At the DFT (LDA) level, 10H-SiC (P3m1) shows a calculated direct band gap of 3.146 eV. When SiC (cubic, F-43m) is measured, the smallest direct gap is 6.0 eV (300 K).
At the hybrid DFT (HSE06) level, rhombohedral SrBi2HfO6 (R3) (4 GPa) shows a calculated direct band gap of 4.199 eV.